Computed values

We ran DD-PBE0 on F on O's site in amorphous InGaZnO4 of low density (5.53 g/cm³) (at an O site originally bonded to Zn at 1.84 Å, Zn at 1.87 Å, In at 2.11 Å, Fermi level at the conduction band minimum, against ½F2 and ½O2) (remark: a learned potential made the glass; not checked against measurements; one site in one model; may include the glass's own relaxation; includes a lasting rearrangement of the glass) and found that its formation energy in charge state +1 is -0.83 eV.

When the reaction Mo(N(CH3)2)* → Mo* + N(CH3)2* on Mo(110) precovered with 10.7 O per nm² (1.12 nm² cell) is calculated with rev-vdW-DF2 (remark: this method missed its lab check on clean surfaces' barriers; the layer has a lower arrangement that the search missed; the barrier may be too high, as the path starts above the reactants' lowest state; the layer rearranges into a higher form than its reference, and a lower one may exist), the reverse Ea relative to isolated adsorbed products is 1.19 eV and the coverage-induced shift of the transition-state energy from its clean-surface value, both relative to the gas phase is 1.30 eV.

We ran r2SCAN+rVV10 on the reaction O-Hf(OEt)3* → O-Hf(OH)(OEt)2* + CH2=CH2 (alkene elimination; following O-H* + Hf(OEt)4 → O-Hf(OEt)3* + EtOH; the grafted Hf is bonded to one O and one OH of the surface) on OH-terminated α-cristobalite SiO2(101), 4.9 single SiOH/nm² (1.63 nm² cell) and found that its zero-point correction to the activation barrier (from an intermediate) is -0.22 eV and its zero-point energy correction to the reaction energy to the separated products is -0.16 eV.

When atomic boron overlayer on the ruthenium (10-15) surface (1.35 nm² cell) is calculated with rev-vdW-DF2 (remark: the surface itself rearranges; may be far too high, as forms that rebuild the surface were set aside), the Φ at 17.7 adsorbates per nm² is 5.23 eV, the Δq_Bader per adsorbate (mean, negative for electron gain) at 17.7 nm⁻² is -0.07 e, the Φ at 20.7 adsorbates per nm² is 5.42 eV and the Δq_Bader per adsorbate (mean, negative for electron gain) at 20.7 nm⁻² is -0.07 e.

We ran HSE06 on r2SCAN+rVV10 geometries on the 180° ferroelectric domain wall parallel to (010) in the polar orthorhombic (Pca2_1) phase of ZrO2 (with the tetragonal pattern kept and the polar layers in register) (remark: not checked against measurements) and found that its domain wall energy density is 284.4 mJ/m² and its barrier per unit wall area for the whole wall to advance one step, oxygen through the cation plane is 496.7 mJ/m².

We ran HSE06 hybrid DFT on a nitrogen interstitial (N_i) in monoclinic hafnium oxide (charge 0, spin 1/2, about C1 symmetry, nucleus: Hf with 7 O at 2.09 to 2.29 Å and 1 N at 2.19 Å, 2.19 Å from the atom with the most spin) and found that its spin density integrated over the atom's Voronoi cell is -0.003 electrons and its d-orbital spin population in the atom's PAW sphere is -0.005 electrons.